[PBEsol] AuNb₂Ti₃ in P4/mmm, tetragonal: lowest optical-branch frequency at the BZ center (negative for an imaginary mode) = 81.45 cm⁻¹
[HSE06] Ag2AuGaF6 in C2/m: lowest optical-branch frequency at the BZ center (negative for an imaginary mode) = 40.19 cm⁻¹
[PBEsol] PbGe2SSe2 in P-3m1: lowest optical-branch frequency at the BZ center (negative for an imaginary mode) = -67.00 cm⁻¹
[HISS] Mo₂N in R-3m, rhombohedral, 8 GPa: lowest optical-branch frequency at the BZ center (negative for an imaginary mode) = 130.8 cm⁻¹
[r2SCAN] CoPt3 in Pm-3m, +3.6% shear strain between [110] and [001]: lowest optical-branch frequency at the BZ center (negative for an imaginary mode) = 109.0 cm⁻¹
[PBEsol] Ni₄AgW in F-43m, cubic: lowest optical-branch frequency at the BZ center (negative for an imaginary mode) = 74.23 cm⁻¹, electron-phonon interaction constant lambda = 0.500, mean free path l_e of conduction electrons at 300 K = 4.031 nm
[PBEsol] InTi₂HfB in P4/mmm, tetragonal: lowest optical-branch frequency at the BZ center (negative for an imaginary mode) = 108.5 cm⁻¹
[MACE-MPA-0 (machine-learned potential)] HfNbCGa in P6₃mc, hexagonal: lowest optical-branch frequency at the BZ center (negative for an imaginary mode) = 62.30 cm⁻¹
[PBEsol] Mg2In3GaO8 in R-3m, -3.6% biaxial strain in the (11-20) plane, other dimensions held: lowest optical-branch frequency at the BZ center (negative for an imaginary mode) = 77.09 cm⁻¹, relative permittivity ε_r (electronic contribution, averaged over directions) = 3.898, zero-frequency electronic refractive index (directional average) = 1.974
[r²SCAN+rVV10] V₂HfS₂Se₄ in P3m1, trigonal: lowest optical-branch frequency at the BZ center (negative for an imaginary mode) = -96.53 cm⁻¹
[PBEsol] W₃TaSi₈ in Pmmm, orthorhombic: lowest optical-branch frequency at the BZ center (negative for an imaginary mode) = 140.5 cm⁻¹, electron-phonon interaction constant lambda = 0.209, mean free path l_e of conduction electrons at 300 K = 12.18 nm
[r2SCAN] SnSc₂ in I4/mmm, tetragonal: lowest optical-branch frequency at the BZ center (negative for an imaginary mode) = 142.3 cm⁻¹
[SevenNet-l3i5 (machine-learned potential)] MgLaPt2Al2 in P-3m1: lowest optical-branch frequency at the BZ center (negative for an imaginary mode) = 60.58 cm⁻¹
[r2SCAN] OsRbCsO₂F₄ in Cm, monoclinic: lowest optical-branch frequency at the BZ center (negative for an imaginary mode) = 55.49 cm⁻¹, relative permittivity ε_r (electronic contribution, averaged over directions) = 2.570, zero-frequency electronic refractive index (directional average) = 1.603
[rVV10] SnPb₂Br₆ in R-3m, rhombohedral: lowest optical-branch frequency at the BZ center (negative for an imaginary mode) = 17.06 cm⁻¹
[r2SCAN] Y2Ag in I4/mcm: lowest optical-branch frequency at the BZ center (negative for an imaginary mode) = 58.67 cm⁻¹
[PET-MAD-S 1.6 (machine-learned potential)] ordered In₀.₈Al₀.₂Sb in Imm2, orthorhombic: lowest optical-branch frequency at the BZ center (negative for an imaginary mode) = 37.38 cm⁻¹, direction-averaged lattice contribution to the thermal conductivity at 300 K = 9.783 W/m-K, average κ_L at 300 K (isotopically pure) = 9.829 W/m-K
[r2SCAN] MoCo₃N₄ in Pmn2₁, orthorhombic: lowest optical-branch frequency at the BZ center (negative for an imaginary mode) = 51.80 cm⁻¹
[PET-OMat-S (machine-learned potential)] HgZn3Se2Te2 in Pm: lowest optical-branch frequency at the BZ center (negative for an imaginary mode) = 23.97 cm⁻¹
[MACE-MPA-0 (machine-learned potential)] Zn₂Mg₂SeTe₃ in Cm, monoclinic: lowest optical-branch frequency at the BZ center (negative for an imaginary mode) = 41.21 cm⁻¹
[PET-OMat-S (machine-learned potential)] ZnRu₂W in Fm-3m, cubic, 5 GPa: lowest optical-branch frequency at the BZ center (negative for an imaginary mode) = 136.2 cm⁻¹
[HISS] AlB₂P₂Sb in P3m1, trigonal: lowest optical-branch frequency at the BZ center (negative for an imaginary mode) = 107.9 cm⁻¹
[MACE-MPA-0+D3(BJ) (machine-learned potential)] Ga₃InTe₃S in P3m1, trigonal, 1.5 GPa: lowest optical-branch frequency at the BZ center (negative for an imaginary mode) = 25.56 cm⁻¹
[PBEsol] CaCdAl4 in F-43m: lowest optical-branch frequency at the BZ center (negative for an imaginary mode) = 66.02 cm⁻¹, mean free path l_e of conduction electrons at 300 K = 5.851 nm